We ran HSE06 + spin-orbit coupling on MgS/MgS0.75Te0.25 on GaAs(110) and found that its conduction band lineup (second layer measured from the first layer) is -0.0252 eV, its calculated Eg(first layer) is 4.53 eV and its calculated Eg(second layer) is 2.93 eV.

We ran HSE06 + spin-orbit coupling on the interface of Ge0.625Si0.375 with Sn0.125Ge0.875 on a (110) Si0.25Ge0.75 substrate and found that its conduction band lineup (second layer measured from the first layer) is -0.200 eV, its valence band lineup (first layer measured from the second layer) is -0.619 eV, its calculated Eg(first layer) is 0.962 eV and its calculated Eg(second layer) is 0.142 eV.

We ran HSE06 + spin-orbit coupling on the interface of Si with Si0.6875Ge0.25Sn0.0625 on a (001) Si0.75Ge0.25 substrate and found that its conduction band lineup (second layer measured from the first layer) is 0.219 eV, its valence band lineup (first layer measured from the second layer) is -0.362 eV, its calculated Eg(first layer) is 0.961 eV and its calculated Eg(second layer) is 0.819 eV.

When the interface of β-Ga2O3 with β-In0.25Al0.75GaO3 on a (001) β-Ga2O3 substrate is calculated with a dielectric-dependent hybrid + spin-orbit coupling, the conduction band lineup (second layer measured from the first layer) is 0.443 eV, the calculated Eg(first layer) is 5.04 eV and the calculated Eg(second layer) is 5.50 eV.

When the interface of Zn0.3125Hg0.6875Te with Mg0.4375Hg0.5625Te on a (110) CdTe substrate is calculated with HSE06 + spin-orbit coupling, the conduction band lineup (second layer measured from the first layer) is 0.481 eV, the valence band lineup (first layer measured from the second layer) is 0.356 eV, the calculated Eg(first layer) is 0.124 eV and the calculated Eg(second layer) is 0.961 eV.

When the interface of In0.375Ga0.625As0.8125Sb0.1875 with Al0.75Ga0.25As0.4375Sb0.5625 on a (001) InP substrate is calculated with HSE06 + spin-orbit coupling, the conduction band lineup (second layer measured from the first layer) is 0.907 eV, the valence band lineup (first layer measured from the second layer) is 0.0729 eV, the calculated Eg(first layer) is 0.505 eV and the calculated Eg(second layer) is 1.49 eV.

We ran HSE06 + spin-orbit coupling on the interface of Si with Sn0.03125Ge0.96875 on a (110) Si0.953Ge0.047 substrate and found that its conduction band lineup (second layer measured from the first layer) is 0.0746 eV, its valence band lineup (first layer measured from the second layer) is -1.13 eV, its calculated Eg(first layer) is 1.11 eV and its calculated Eg(second layer) is 0.0581 eV.

We ran HSE06 + spin-orbit coupling on the interface of Ge with Ga0.875In0.125As on a (110) GaAs substrate (remark: this method failed a lab check: barrier for electrons) and found that its conduction band lineup (second layer measured from the first layer) is -0.103 eV.